Simulation summary

compound  space group  theory  heat of formation [eV/atom]
Hf<sub>4</sub>Fe<sub>5</sub>Co<sub>2</sub>Ni  P2  r²SCAN  -0.3
TbCuSi  P6<sub>3</sub>/mmc  r²SCAN  -0.7